First-principles data

| formula | space group | case | theory | remark | κph ∥ a [W/mK] | lattice thermal conductivity along the b axis [W/mK] | lattice thermal conductivity along the c axis [W/mK] |
|---|---|---|---|---|---|---|---|
| β-MnB | - | calculated at 600 K | DFT (r2SCAN) | metallic, and in good metals electrons carry most of the heat; by PBEsol, their part is 29 W/(m K) at 300 K; the lattice part leaves out scattering by electrons, so may be too high | 25 | 36 | 30 |
| Mg₄NiO₅ | C2/m | calculated at 600 K | r²SCAN+U | - | 11 | 14 | 10 |
| PdTiF₆ | R3̄ | calculated at 300 K | DFT (r2SCAN) | - | 4.2 | 4.2 | 5.9 |
| Ga₂SeS₂ | Imm2 | calculated at 600 K | DFT (r2SCAN) | - | 7.4 | 3.7 | 2.9 |